## ScRe<sub>2</sub> (P6<sub>3</sub>/mmc)
DFT-r2SCAN results
net magnetic moment μ: 0.0 μ_B/atom

## CaPt<sub>2</sub>Zn<sub>2</sub> (I4/mmm)
DFT-PBEsol results
net magnetic moment μ: 0.0 μ_B/atom

## Ba<sub>4</sub>Sb<sub>2</sub>O (P4/nmm)
DFT-r2SCAN results
net magnetic moment μ: 0.0 μ_B/atom